Q: What does r2SCAN+D3(BJ) give for a neutral Pd vacancy in K2PdO2 (Cmc21) (30-atom cell, from the pure elements)?
A: The defect formation enthalpy ΔHf is 2.54 eV.